DFT results

At the DFT-PBEsol level, Co₄CuSe₈ (space group F4̄3m) ((111) biaxial strain, ε = +0.5%) shows a density of states within about 0.4 eV of the Fermi level of 0.545 states/eV per atom, an energy relative to the unstrained cell of 0.199 meV/atom and a mean in-plane stress, positive in tension of 0.424 GPa.
According to hybrid DFT (HSE06), Ca₂TeF₂ (space group P3̄m1) has a bulk modulus of 50 GPa.
At the hybrid DFT (HSE06) level, ordered PtSe₁.₆Te₀.₄ (space group P3m1) (remark: doubtful: it includes the strain energy of another functional's geometry) shows a formation energy of -0.46 eV per atom.
According to hybrid DFT (HSE06), Y₆In₃O₂ (space group I4/mmm) has a bulk modulus of 68 GPa.
According to LDA (VWN), URuIn₅ (space group P4/mmm) (remark: not the ground state) has a net magnetic moment of 0.31 μB per atom.
At the PET-OMAD-S (machine-learned potential) level, InGa3N4 (space group R3m) (on the lattice of InAl3N4) shows a shear modulus (Hill average) of 79.87 GPa, a Young's modulus (Hill average) of 212.7 GPa, an elastic constant C11 of 336.0 GPa, an elastic constant C12 of 149.5 GPa, an elastic constant C13 of 129.8 GPa and an elastic constant C33 of 404.9 GPa.
According to SCAN, aluminum orthoarsenate (space group P1) has a calculated band gap of 2.22 eV.
According to DFT (r2SCAN), Ag3CuAl6 (space group P3m1) has a density of states within about 0.2 eV of the Fermi level of 0.257 states/eV per atom.
At the hybrid DFT (HSE06) level, CaGa₂Se₂Te₂ (space group Cccm) ((001) biaxial strain, ε = +3.6%) shows a calculated smallest direct gap of 1.847 eV, a hole mass (harmonic mean over directions) of 0.574 m_e, an energy relative to the unstrained cell of 17.30 meV/atom and a mean in-plane stress, positive in tension of 2.522 GPa.
At the SevenNet-0 (machine-learned potential) level, VPt₄Ni₃Si₄ (space group Pm) shows a lowest optical phonon at the zone centre (negative if imaginary) of 46.21 cm⁻¹.
According to PBEsol+SOC, ordered Mn₂FeGe₀.₅Si₀.₅ (space group P4̄m2) (remark: doubtful) has a density of states within about 0.2 eV of the Fermi level of 0.399 states/eV per atom, a largest spin moment on one atom of 2.372 μB and a largest orbital moment on one atom, in size of 0.009 μB.
At the DFT-PBEsol level, A-type neodymium sesquioxide (remark: doubtful: the cell may not be fully relaxed) shows a mean distance to the nearest neighbour of 2.339 Å, a lattice constant a of 3.771 Å and a mean distance from the Nd site to its 7 nearest neighbours of 2.429 Å. When Nd2O3 (P-3m1) is measured, a = 3.831, c = 5.991 Å (hexagonal La2O3 type, 299 K).
At the DFT (r2SCAN) level, SrAuAs (space group P6̄m2) (under an applied pressure of 1 GPa) shows a change in volume of -1.623 %.
According to hybrid DFT (HSE06), CaPt₃Si₂ (space group P6/mmm) (keeping the CaNi₃Si₂ lattice) has a calculated band gap of 0.00 eV.
According to hybrid DFT (HSE06), ordered In₀.₂₅Ga₀.₃₇₅Al₀.₃₇₅As (space group P3m1) (-2.4% biaxial strain parallel to (101̄0), zero out-of-plane strain) has a calculated smallest direct gap of 1.191 eV.
At the SG4 level, NiPd₂CuSn₄ (space group C2/m) shows a density of states within about 0.2 eV of the Fermi level of 0.468 states/eV per atom.
At the DFT (r2SCAN) level, B1 indium mononitride (keeping the HfN lattice) (remark: doubtful: two programs disagree under PBEsol) shows a Poisson's ratio (Hill average) of 0.283 and a longitudinal speed of sound in a polycrystal of 7.184 km/s.
According to r2SCAN+SOC, ordered Zr₀.₇₅Ti₀.₂₅Sb (space group P6̄m2) (P6̄m2 chemical order, 0% hetero-pairs) (remark: doubtful: it includes the strain energy of another functional's geometry) has an energy relative to the P3m1 order of 0.747 meV/atom.
At the EAM (force field) level, W3Mo3Pt2 (space group P-4m2) shows an elastic constant C44 of 55.63 GPa, a Poisson's ratio (Hill average) of 0.397, a longitudinal speed of sound in a polycrystal of 3.669 km/s, a transverse speed of sound in a polycrystal of 1.515 km/s and an elastic Debye temperature of 198.8 K.
At the PET-OMAD-S (machine-learned potential) level, K₃VTe₄ (space group I4̄3m) shows a volume of 36.2 Å³ per atom.
At the SCAN level, Sr₂MoAgO₆ (space group C2/m) shows a density of states within about 0.2 eV of the Fermi level of 0.360 states/eV per atom.
At the DFT (r2SCAN) level, W₃VMn₈ (space group P3m1) shows a formation energy of 0.21 eV per atom.
According to rev-vdW-DF2, Zr₂TiVS₈ (space group P3̄m1) (under an applied pressure of 2 GPa) has a largest spin moment on one atom of 1.092 μB.
At the r2SCAN+rVV10 level, Co₂Pt₃Ni₃ (space group Pm) shows a density of states within about 0.2 eV of the Fermi level of 0.827 states/eV per atom, a spin polarisation near the Fermi level of -70.07 % and a largest spin moment on one atom of 2.131 μB.
According to AM05, HfNbMo₂N₄ (space group P3̄m1) (P3̄m1 chemical order, 33% hetero-pairs) (remark: doubtful: it includes the strain energy of another functional's geometry) has an energy relative to the P3m1 order of -0.671 meV/atom.
According to MACE-MPA-0 (machine-learned potential), Pd₂BiTe (space group P6̄m2) has a shear modulus (Hill average) of 22.78 GPa, a Young's modulus (Hill average) of 62.53 GPa, an elastic constant C11 of 110.0 GPa, an elastic constant C12 of 74.43 GPa, an elastic constant C13 of 60.79 GPa and an elastic constant C33 of 124.1 GPa.
At the DFT-PBEsol level, calcium molybdenum oxide (space group P4/nbm) shows a formation energy of -2.59 eV per atom. Experiment gives CaMoO4 (I41/a) a formation enthalpy of -1541.4 kJ/mol (single crystal, 298 K).
According to PET-OMat-S (machine-learned potential), Co3CuInBi (space group P3m1) has a lowest optical phonon at the zone centre (negative if imaginary) of 80.94 cm⁻¹.
According to DFT (r2SCAN), ordered In₀.₅Ga₀.₃₇₅Al₀.₁₂₅Sb (space group P4̄m2) has a lattice constant a of 4.488 Å, a lattice constant c of 25.44 Å, a density of 5.410 g/cm³ and a mean distance to the nearest neighbour of 2.720 Å.
According to hybrid DFT (HSE06), AgPb₂As₃ (space group Cc) has a calculated band gap of 0.00 eV.
At the DFT (r2SCAN) level, LuYO₄ (space group Cm) shows a mean electron effective mass of 4.76 electron masses.
At the hybrid DFT (HSE06) level, AgAu₇CuSn₂ (space group Cm) (ε = -2.25% along [100], all other strain components zero) shows a density of states within about 0.4 eV of the Fermi level of 0.263 states/eV per atom, an energy relative to the unstrained cell of 4.290 meV/atom and a uniaxial stress, positive in tension of -3.401 GPa.